formula, space group, system, theory, remark, core-level Al 2p binding-energy shift (relative to the perfect crystal) [eV], initial-state part of the Al 2p shift (relative to the perfect crystal) [eV], final-state (screening) part of the Al 2p shift (relative to the perfect crystal) [eV]
alpha-aluminium oxide, "R-3c, #167", "H interstitial paired with substitutional La on the Al site (H_i–La_Al), charge -1, atom: Al with 6 O at 1.74 to 2.14 Å, 3.4 Å from the defect", r2SCAN ΔSCF, "such values missed their lab check, which had only other elements", -0.69, -0.66, -0.03